Within r²SCAN, Hf3Zr2CN4 (space group I4mm, No. 107) is found to have a lowest optical phonon frequency at Γ (imaginary shown as negative) of 95.56 cm-1.